Calculated properties

r2SCAN+rVV10//rev-vdW-DF2 gives atomic P adsorbed on Mo/N-terminated β-Mo2N(001) (remark: the same calculation in rev-vdW-DF2 missed its lab check) an energy of formation from PH3(g) and H2(g) of -2.60 eV.
rev-vdW-DF2 predicts that Mo(CH3NCH2)(N(CH3)2)3 adsorbed on Mo(110) precovered with 9.1 C per nm² (1.75 nm² of surface per periodic cell) (remark: this method missed its lab check on clean surfaces; the surface itself rearranges; the layer has a lower arrangement that the search missed; may include a further rebuilding of the surface) has a formation energy (reference phases: Mo(s), CH4(g), NH3(g), H2(g)) of 5.15 eV and a change in adsorbate binding energy from the clean surface (positive = weakened, negative = strengthened) of 0.46 eV.